First-principles data

SrFe2As2 (I4/mmm, tetragonal) was studied in DFT (LDA) (remark: doubtful), where its density of states within about 0.2 eV of the Fermi level equals 0.614 states/eV per atom.
The (110) surface of FePtNi2 (Pmmm) (6.4 Å film) was studied in DFT-PBE, where its density of states within about 0.2 eV of the Fermi level equals 1.043 states/eV per atom, its spin polarisation near the Fermi level equals -76.10 % and its largest spin moment on one atom equals 3.045 μB.
The (100) face of Ti2SiGe (Pmn21, orthorhombic) (9.2 Å film) was studied in DFT (r2SCAN), where its density of states within about 0.2 eV of the Fermi level equals 0.487 states/eV per atom.
Within DFT-PBE, L12 Ag3In (remark: doubtful) is found to have a density of states within about 0.2 eV of the Fermi level of 0.316 states/eV per atom.
Within rev-vdW-DF2, the (11-20) face of PTaC2 (R3m, rhombohedral) (15.2 Å film) (remark: doubtful: the cells may differ in a second way, such as a distortion that only some of them made, so their differences needn't come from the stated change) is found to have a density of states within about 0.2 eV of the Fermi level of 0.487 states/eV per atom.
Within DFT-PBE, the (010) face of TiNbSi4 (P21/m, monoclinic) (3.6 Å film) is found to have a density of states within about 0.2 eV of the Fermi level of 0.611 states/eV per atom.
HfSn (R-3m, rhombohedral) was studied in DFT-PBEsol, where its density of states within about 0.2 eV of the Fermi level equals 0.729 states/eV per atom.
Within DFT-PBE, a (110) thin film of InP (about 8 Å thick, with Al for the outermost In) is found to have a density of states within about 0.2 eV of the Fermi level of 0.288 states/eV per atom.
The (111) face of NiAg3 (Pm-3m, cubic) (11.3 Å film) was studied in DFT (r2SCAN) (remark: doubtful), where its density of states within about 0.2 eV of the Fermi level equals 0.466 states/eV per atom.
Within DFT (LDA), a (100) thin film of HfTiSi2 (about 7 Å thick (on the ordered crystal's own axes)) is found to have a density of states within about 0.2 eV of the Fermi level of 0.624 states/eV per atom.
Within PW91, the (11-20) surface of WC-type MoN (P-6m2) (7.2 Å film) is found to have a density of states within about 0.2 eV of the Fermi level of 0.665 states/eV per atom.
The (11-20) face of HfNbC2 (P-6m2, hexagonal) (8.0 Å film) was studied in DFT-PBEsol, where its density of states within about 0.2 eV of the Fermi level equals 0.532 states/eV per atom.